- the product complex of the gas-phase abstraction Al(N(CH3)2)3 + O → Al(CH3NCH2)(N(CH3)2)2 + OH, triplet: PBE0-D3(BJ)//ωB97X-D3(BJ) (remark: not checked against measurements) ΔH_298 with respect to the isolated reactants -361.9 kJ mol⁻¹
- the reactant complex of the gas-phase ligand exchange TaH3I2 + AlH3 → TaH4I + AlH2I, singlet: PW6B95-D3(BJ)//ωB97X-D3(BJ) (remark: not checked against measurements) ΔH_298 with respect to the isolated reactants -198.2 kJ mol⁻¹